Computed values

When MgBe2Se3 (space group Cmc21) (temperature: 300, grain: 20, mass of: Be, mass: 40.0) is calculated with Boltzmann equation in r2SCAN, with Be's mass set to 40, the average lattice thermal conductivity at 300 K for a grain size of 20 nm (BTE, r2SCAN, atomic mass of one element modified) is 4.01 W/m-K.